Calculated properties

crystal, case, functional, remark, defect-induced shift of the same atom's O K-edge onset [eV], "ΔE_centroid (O K-edge XAS, relative to the same atom without the defect) [eV]"
amorphous indium zinc oxide with an atomic In:Zn ratio of 1:3, "O atom (of a hydroxyl; neighbours Zn at 2.07 Å (which has 4 O), In at 2.22 Å (6 O), In at 2.35 Å (6 O); H at 0.974 Å; 0.97 Å from the defect) at interstitial H (charge +1; as a hydroxyl; nearest metals Zn at 2.4 Å, In at 2.5 Å, Zn at 2.5 Å, In at 2.6 Å and Zn at 3.0 Å)", r2SCAN with a full core hole, such values missed their lab check; a learned potential made the glass, 2.04, 0.83
amorphous indium zinc oxide with an atomic In:Zn ratio of 5:1, "O atom (of a hydroxyl; neighbours Zn at 1.96 Å (which has 4 O), In at 2.21 Å (6 O), In at 2.39 Å (6 O); H at 1.009 Å; 1.01 Å from the defect) at interstitial H (charge +1; as a hydroxyl; nearest metals Zn at 2.4 Å, In at 2.6 Å, In at 2.7 Å, In at 2.8 Å and Zn at 2.8 Å)", LAK with a full core hole on r2SCAN geometries, such values missed their lab check; a learned potential made the glass, 2.36, 1.32